Calculated properties

NbScPTe2 (R3m) | PBE+D3(BJ) | density of states within about 0.2 eV of the Fermi level: 0.686 states/eV per atom
Si2GeSn (R3m) | DFT (PBE) (remark: doubtful) | density of states within about 0.2 eV of the Fermi level: 0.056 states/eV per atom